First-principles data

DFT (r2SCAN) gives NbNiAuAl in P4mm an electrons per atom (filled shells, Nb 4d) of 4.3, a band centre from the Fermi level (filled shells, Nb 4d) of -2.26 eV, an electrons per atom (filled shells, Ni 3d) of 8.9, a band centre from the Fermi level (filled shells, Ni 3d) of -2.41 eV, an electrons per atom (filled shells, Au 5d) of 9.6 and a band centre from the Fermi level (filled shells, Au 5d) of -5.61 eV.
DFT (r2SCAN) gives monoclinic Au2Cu8Ge in C2/m, no. 12 an electrons per atom (filled shells, Ge 4p) of 3.4 and a band centre from the Fermi level (filled shells, Ge 4p) of -3.81 eV.
DFT (r2SCAN) gives hexagonal Ga2Co3Y in P-62m, no. 189 an electrons per atom (filled shells, Y 4d) of 2.1, a band centre from the Fermi level (filled shells, Y 4d) of -2.72 eV, an electrons per atom (filled shells, Co 3d) of 7.8, a band centre from the Fermi level (filled shells, Co 3d) of -2.38 eV, an electrons per atom (filled shells, Ga 4s) of 1.2 and a band centre from the Fermi level (filled shells, Ga 4s) of -7.14 eV.
DFT (r2SCAN) gives orthorhombic AuCa2Ge3 in Fmmm, no. 69 an electrons per atom (filled shells, Au 5d) of 9.7, a band centre from the Fermi level (filled shells, Au 5d) of -5.53 eV, an electrons per atom (filled shells, Ge 4s) of 1.4, a band centre from the Fermi level (filled shells, Ge 4s) of -9.30 eV, an electrons per atom (filled shells, Ge 4p) of 3.4 and a band centre from the Fermi level (filled shells, Ge 4p) of -3.31 eV.
DFT (r2SCAN) predicts that rhombohedral RbBrF6 in R-3, no. 148 has an electrons per atom (filled shells, Rb 4p) of 6.0, a band centre from the valence band top (filled shells, Rb 4p) of -7.26 eV, an electrons per atom (filled shells, Br 4p) of 2.2, a band centre from the valence band top (filled shells, Br 4p) of -7.01 eV, an electrons per atom (filled shells, F 2p) of 5.4 and a band centre from the valence band top (filled shells, F 2p) of -2.62 eV.
DFT (r2SCAN) gives monoclinic TaAg3O4 in C2/c, no. 15 an electrons per atom (filled shells, Ag 4d) of 9.8, a band centre from the valence band top (filled shells, Ag 4d) of -2.74 eV, an electrons per atom (filled shells, Ta 5d) of 2.6, a band centre from the valence band top (filled shells, Ta 5d) of -4.64 eV, an electrons per atom (filled shells, O 2p) of 4.9 and a band centre from the valence band top (filled shells, O 2p) of -3.86 eV.
DFT (r2SCAN) predicts that RbBa2BiO5 in Immm has an electrons per atom (filled shells, Rb 4p) of 6.0, a band centre from the valence band top (filled shells, Rb 4p) of -9.66 eV, an electrons per atom (filled shells, Ba 5p) of 5.9, a band centre from the valence band top (filled shells, Ba 5p) of -10.56 eV, an electrons per atom (filled shells, Bi 6s) of 1.0 and a band centre from the valence band top (filled shells, Bi 6s) of -8.17 eV.
DFT (r2SCAN) predicts that monoclinic Cu3Mg9Sr in C2/m, no. 12 has an electrons per atom (filled shells, Cu 3d) of 9.9 and a band centre from the Fermi level (filled shells, Cu 3d) of -3.00 eV.
r2SCAN+rVV10 predicts that triclinic C7H3AsF8N4S3 in P-1, no. 2 has an electrons per atom (filled shells, C 2p) of 2.6, a band centre from the valence band top (filled shells, C 2p) of -4.84 eV, an electrons per atom (filled shells, H 1s) of 0.7, a band centre from the valence band top (filled shells, H 1s) of -5.35 eV, an electrons per atom (filled shells, As 4s) of 0.6 and a band centre from the valence band top (filled shells, As 4s) of -11.19 eV.
DFT (r2SCAN) predicts that monoclinic V2MnTe4 in C2/m, no. 12 has an electrons per atom (filled shells, Mn 3d) of 5.4, a band centre from the Fermi level (filled shells, Mn 3d) of -3.90 eV, an electrons per atom (filled shells, V 3d) of 3.8, a band centre from the Fermi level (filled shells, V 3d) of -1.76 eV, an electrons per atom (filled shells, Te 5s) of 1.8 and a band centre from the Fermi level (filled shells, Te 5s) of -11.57 eV.
r2SCAN+U gives rhombohedral FeTi3Sb2P6O24 in R3, no. 146 an electrons per atom (filled shells, Fe 3d) of 6.1, a band centre from the valence band top (filled shells, Fe 3d) of -3.81 eV, an electrons per atom (filled shells, Ti 3d) of 2.0, a band centre from the valence band top (filled shells, Ti 3d) of -4.40 eV, an electrons per atom (filled shells, Sb 5s) of 1.7 and a band centre from the valence band top (filled shells, Sb 5s) of -8.74 eV.
DFT (r2SCAN) gives orthorhombic Al5Pt3La2 in Ibam, no. 72 an electrons per atom (filled shells, Al 3p) of 2.1 and a band centre from the Fermi level (filled shells, Al 3p) of -3.17 eV.
r2SCAN+rVV10 predicts that cubic LuRbCs2Cl6 in Fm-3m, no. 225 has an electrons per atom (filled shells, Cs 5p) of 6.0, a band centre from the valence band top (filled shells, Cs 5p) of -6.18 eV, an electrons per atom (filled shells, Rb 4p) of 6.0, a band centre from the valence band top (filled shells, Rb 4p) of -7.99 eV, an electrons per atom (filled shells, Lu 5d) of 1.8 and an electrons per atom (filled shells, Lu 4f) of 14.
DFT (r2SCAN) predicts that cubic Al2RhTi3C in Fd-3m, no. 227 has an electrons per atom (filled shells, Ti 3d) of 2.8, a band centre from the Fermi level (filled shells, Ti 3d) of -1.86 eV, an electrons per atom (filled shells, Rh 4d) of 8.4, a band centre from the Fermi level (filled shells, Rh 4d) of -3.11 eV, an electrons per atom (filled shells, Al 3p) of 2.4 and a band centre from the Fermi level (filled shells, Al 3p) of -3.03 eV.
DFT (r2SCAN) predicts that hexagonal Hg6BaK in P-6m2, no. 187 has an electrons per atom (filled shells, K 3p) of 6.0, a band centre from the Fermi level (filled shells, K 3p) of -15.15 eV, an electrons per atom (filled shells, Ba 5p) of 6.0, a band centre from the Fermi level (filled shells, Ba 5p) of -14.43 eV, an electrons per atom (filled shells, Hg 5d) of 10 and a band centre from the Fermi level (filled shells, Hg 5d) of -7.54 eV.
DFT (r2SCAN) gives TiTa2Ru5B2 in P4/mbm an electrons per atom (filled shells, B 2p) of 2.5 and a band centre from the Fermi level (filled shells, B 2p) of -4.66 eV.